{"formula": "cubic HfCu4Te4", "sg": "P-43m", "xc": "r²SCAN+rVV10", "V/N [Å3/atom]": 24.4}